| Formula | Symmetry | Functional | Hole conductivity effective mass (directional harmonic mean) [m0] | Voigt–Reuss–Hill shear modulus [GPa] | Modulus of elasticity (Hill average) [GPa] | Maximum phonon frequency at Γ (simulation cell) [1/cm] | Energy relative to the composition-weighted average of Cu2ZnSiS4 and Ag2ZnSiS4 in their I-4 forms [meV atom⁻¹] | Poisson's ratio from the Hill-averaged bulk and shear moduli |
|---|---|---|---|---|---|---|---|---|
| CuAg3Zn2Si2S8 | C2 | GGA-PBEsol | 0.690 | 24.82 | 67.28 | 508.7 | 3.983 | 0.355 |